First-principles data

At the r2SCAN+rVV10 level, orthorhombic TiSn₂O₄ (Pbam) shows a density of 5.47 g cm⁻³ and a crystal binding energy relative to isolated atoms of 5.55 eV/atom. At the r2SCAN meta-GGA level, orthorhombic TlAgF₂ (1 1 0) (Pnma) (remark: perhaps lowered by a distortion) shows a surface formation energy of 0.23 J/m2. According to r2SCAN+rVV10, IrB6O12 (R-3) has a largest atomic magnetic moment of 1.12 Bohr magnetons, a magnetic polarization J of 0.00 T and an energy of the lowest non-ferromagnetic order relative to the ferromagnetic state of -2 meV per magnetic atom. According to r2SCAN meta-GGA, tetragonal Zn₃BeAl₈O₁₆ (I4̄2d) has a density of 4.41 g cm⁻³, an E_compound − E_competing phases of 23 meV/atom and a crystal binding energy relative to isolated atoms of 5.89 eV/atom. At the r2SCAN+rVV10 level, trigonal Bi₄In₂S₉ (P3̄c1) shows an E_f of -0.50 eV/atom. According to r2SCAN+U, ScWO5 (C2/c) has a compression modulus of 29 GPa. At the HSE06 hybrid DFT level, CaCu4P2 (P42/mnm) shows a calculated band gap of 0.00 eV. According to r2SCAN meta-GGA, tetragonal MgZn₂BeO₄ (I4̄2m) has an E_f of -2.23 eV/atom. According to r2SCAN+U+rVV10, rhombohedral nickel chromate (R3̄) has a shear modulus of 37 GPa and a Young's modulus of 90 GPa. At the r2SCAN+rVV10 level, Rb3NaRuBr6 (R-3c) shows a volume of 31.0 Å3/atom. According to r2SCAN+rVV10, tetragonal CsLaTe₄ (1 1 1) (P4/nbm) has a surface formation energy of 0.44 J/m2. At the r2SCAN meta-GGA level, tetragonal W₂Sb (P4/nmm) shows an E_f of 0.20 eV/atom. According to the study of doping limits (r2SCAN, against HSE06's band edges), tetragonal Mg₄InGa₇Te₁₆ (P4̄) has a Fermi-level limit for hole doping, measured upward from the top of the valence band of 0.77 eV, an n-type pinning energy below the CBM of 0.74 eV and a min(n-type doping limit below CBM, p-type doping limit above VBM) of 0.74 eV. At the r2SCAN meta-GGA level, rocksalt manganese mononitride (Fm3̄m) shows a volume of 9.2 Å3/atom. According to RPBE, orthorhombic rhodium ditelluride (0 0 1) (Pnma) has a hydrogen adsorption energy calculated with the RPBE functional of 0.01 eV, an adsorption energy of CH₃ calculated with the RPBE functional of 0.61 eV and a RPBE adsorption energy of H relative to that of CH₃ of -0.60 eV. At the r2SCAN meta-GGA level, triclinic FeSi₅(P₂O₇)₆ (P1̄) shows an E_f of -2.41 eV/atom. According to r2SCAN meta-GGA, orthorhombic FeCo₂Si₃ (1 0 1) (Pnma) has a work function Φ of 4.97 eV. At the r2SCAN meta-GGA level, triclinic Ag₈In₈AsTe₇S₇At (P1) shows a compression modulus of 43 GPa. At the DFT-LDA level, tetragonal SrNiRhGa₂ (P4/nmm) shows a shear modulus of 35 GPa and a Young's modulus of 95 GPa. At the the study of a defect (r2SCAN, against HSE06's band edges) level, an interstitial H atom (Hᵢ) in tetragonal SrAl₂Te₄ (I422) shows a defect formation enthalpy at mid-gap EF under the growth conditions most favourable to the defect of 1.89 eV. At the the study of doping limits (r2SCAN, against HSE06's band edges) level, monoclinic Na₃BiO₄ (P2/c) shows a Fermi-level limit for hole doping, measured upward from the top of the valence band of 1.11 eV and an n-type pinning energy below the CBM of -1.28 eV. At the r2SCAN meta-GGA level, rhombohedral CsPd₃ (0001) (R3̄) shows a work function Φ of 1.82 eV. At the r2SCAN meta-GGA level, the (011) surface of Cs30CdGe32 (P2) (remark: perhaps lowered by a distortion) shows a surface formation energy of 0.22 J/m2. At the HSE06 hybrid DFT level, tetragonal BaSrLuSi₂O₂S₄F₃ (P4̄m2) shows a calculated lowest direct bandgap of 4.11 eV and a calculated Eg^SOC of 4.09 eV. At the r2SCAN meta-GGA level, orthorhombic Pt₃Sb₂ (Ibam) (no spin) shows a density of 14.25 g cm⁻³, a crystal binding energy relative to isolated atoms of 4.81 eV/atom and a DOS(EF) of 0.25 per eV per atom. At the r2SCAN meta-GGA level, monoclinic Fe₃Ga₄ (C2/m) shows a density of 7.73 g cm⁻³, an E_compound − E_competing phases of -1 meV/atom, a crystal binding energy relative to isolated atoms of 3.73 eV/atom and a DOS(EF) of 0.35 per eV per atom. Measurements on it find a density of 7.58 g/cm³ (Fe3Ga4 type, monoclinic, direct density measurement). According to r2SCAN+U, Y6GeV5O24 (P-1) has a volume of 13.4 Å3/atom. At the r2SCAN+U level, orthorhombic Ba₂CoSbO₆ (Amm2) shows a volume of 13.6 Å3/atom. According to r2SCAN meta-GGA, triclinic CuAl₃O₆ (P1̄) has a density of 4.57 g cm⁻³, an E_compound − E_competing phases of 43 meV/atom and a crystal binding energy relative to isolated atoms of 5.77 eV/atom. According to r2SCAN+rVV10, tetragonal Na₂ZnSiSe₃S (P4̄m2) has a Wulff area fraction of the main facet family of 42 %, a Wulff shape flatness of 1, an elongation of the equilibrium morphology of 2.24, an ECS sphericity of 0.87 and an energy of formation of a 5 nm nanocrystal of -0.896 eV/atom. At the HSE06, as a correction to r2SCAN+rVV10 level, tetragonal Mg₄CdTe₅ (0 0 1) (I4̄m2) (against: water) shows a HSE06 depth of the valence band maximum below the vacuum level of 5.95 eV and an electron affinity (EA) from the HSE06 hybrid functional of 2.93 eV. According to r2SCAN+rVV10, triclinic yttrium metaborate (1 0 1) (P1̄) has an ionization potential of 7.00 eV.